Simulation summary

Calculations on C₂₀H₂₀F₆O₄PS₁₂ (No. 2) (at 0.5 GPa) with rVV10 yield a lowest q = 0 optical phonon frequency ν_opt (minus sign if imaginary) of 37.42 cm^-1.
With PBEsol+SOC, we obtain for MnGa2S2Se2 (P1) a magnetic moment of 0.7 μB/atom.
Calculations on K2SrCd2Te4 (C2/m) (-0.8% biaxial strain in the (010) plane) with GGA-PBEsol (remark: doubtful) yield a hole effective mass (harmonic mean over directions) of 0.607 m_e.
With r²SCAN, we obtain for Zr3In (P63/mmc) a reflectance at 589 nm of 53.26 %, an optical constant n at 589 nm of 3.206, an Im(ñ) at 589 nm of 3.122, an optical constant n at 193 nm of 1.899 and an Im(ñ) at 193 nm of 2.204.
Calculations on PdNi₆ (No. 12) with SOGGA yield a magnetic moment of 0.6 μB/atom.
Calculations on CuAgIrBr₆ (No. 146) (-1.2% equibiaxial strain in (0001)) with r2SCAN+D3(BJ) yield a unit-cell parameter a of 6.538 Å, a lattice constant c of 18.07 Å, a volumetric mass density of 6.278 g/cm³, an average distance from each atom to its closest neighbor of 2.533 Å, a minimum distance from Cu to its nearest neighbors of 2.599 Å and a d_max from Cu to its first coordination shell of 2.609 Å.
With HSE06, we obtain for AgHoO₂ (No. 166) (cell parameters taken from NaHoO₂) a calculated Eg of 2.5 eV.
With GGA-PBEsol, we obtain for Pb₄ZnSe₄Te (No. 156) an average electron effective mass of 0.22 m_e.
With r²SCAN, we obtain for Y4GeBiSe2 (Cmmm) a density of states N(E) averaged over approximately EF ± 0.4 eV of 0.285 states/eV per atom and a relative energy vs. P2/m ordering of -27.92 meV atom⁻¹.
With MACE-MPA-0 (machine-learned potential), we obtain for Sn3S3Se2Te (P3m1) (remark: doubtful: it includes the strain energy of another functional's geometry) a ΔEf of -0.3 eV atom⁻¹.
Calculations on Ca3Cu3Ga6Sn2Si (C2) (at 6 GPa) with PET-OMat-S (machine-learned potential) yield an average volume per atom of 18 Å3/atom.
With BEEF-vdW, we obtain for IrAg2CuAl4 (P3m1) a density of states N(E) averaged over approximately EF ± 0.2 eV of 0.234 states/eV per atom.